Computed values

trigonal Fe2Si(11-20) slab (space group #164)
functional: r2SCAN meta-GGA
workfunction: 4.71 eV

anti-K2NiF4-type Ba4Bi2O
functional: r2SCAN+rVV10
shear modulus of elasticity: 22.1 GPa
tensile modulus: 55.4 GPa

ErNiSi (space group Pnma)
functional: r2SCAN+DMFT at 600 K with a fixed double counting, paramagnetic
remark: 4f levels left out; 4f moments left out
band gap of the paramagnetic state from DMFT: 0.0 eV
m*/m_DFT from DMFT: 1.10
γ per formula unit (DMFT): 4.4 mJ/(mol K²)
largest instantaneous local magnetic moment along one axis from DMFT: 0.99 μB
largest long-time local moment (z component, paramagnetic DMFT): 0.00 μB

tetragonal MnFe7(314) slab (space group #139)
functional: r2SCAN meta-GGA
specific surface energy: 2.39 J m-2